| compound | symmetry | case | method | result |
|---|---|---|---|---|
| Mn2 Pd9 Y1 | No. 123 | - | r²SCAN | crystallographic density D_x 10.23 g/cm^3; formation energy ΔE_cp relative to the most competing phases 18 meV per atom; cohesive energy per atom 4.48 eV atom⁻¹; density of states at the Fermi energy 0.67 per eV per atom |
| CuMg2GaS4 | I-42m | - | r2SCAN+rVV10 | formation energy -1.16 eV atom⁻¹ |
| Ni1 O1 | No. 225 | temperature: 300 | Boltzmann equation in the hybrid HSE06 | phonon ⟨Γ/ω⟩ at 300 K (HSE06, BTE) 1.50 %; coherence (tunnelling) conductivity normalised to total κ_L at 300 K (HSE06 + BTE) 0.00 % |
| Se1 Sn3 Te2 | No. 62 | gap: own, wavelength: 248, period: 100, width: 30, height: 150 | Meep, on r2SCAN+rVV10 | WGP extinction ratio at 248 nm 24.1 dB; WGP transmission T (λ = 248 nm) 50 % |